Simulation summary

m-HfO2, La on the Hf site adjacent to W on the Hf site, charge -1, spin 1, about C1 symmetry, nucleus: Hf with 7 O at 2.04 to 2.24 Å, 3.49 Å from the atom with the most spin by DD-PBE0 on HSE06 geometries (remark: hardly checked against measurements for such a metal; the isotropic part lacks core polarization) → ¹⁷⁷Hf Fermi contact hyperfine interaction 4.90 MHz, ¹⁷⁷Hf anisotropic hyperfine parameter b (A∥ = a + 2b) 0.23 MHz